First-principles data

formula & symmetry & case & theory & remark & result \\
\hline
O4 Sn1 Sr2 & Cmce, #64 & native Sn interstitial & r2SCAN with HSE06 band edges & further charges may be stable & E$_{ZPL}$ (electron capture, initial charge +3) 2.62 eV; reorganization energy for electron capture by the q = +3 defect 1.55 eV; E$_{em}$ (radiative e⁻ capture, initial charge +3) 1.07 eV; emission FWHM at 300 K for electron capture in charge state +3 0.72 eV \\
ZnP2S6 & C2/c & - & r2SCAN with HSE06 band edges & - & Fermi-level limit for hole doping measured upward from the top of the valence band 0.47 eV; n-type Fermi-level limit below the conduction band edge 1.31 eV \\
delafossite CuScO$_2$ & R$\bar{3}$m, #166 & (01$\bar{1}$5) surface plane, terminated by a half-occupied layer of Cu over ScO$_2$, from the bulk band edges & HSE06 hybrid DFT & - & VBM depth below vacuum 5.16 eV \\
Br1 Eu1 O1 & P4/nmm, #129 & Br$_\text{i}$ diffusion, path: the easiest & r2SCAN+rVV10 on a learned potential's paths & - & migration barrier 0.01 eV \\